{"compound": "cubic AcSb", "space_group": "Fm-3m, #225", "method": "DFT (PBE)", "ΔE_f [eV atom⁻¹]": -1.23}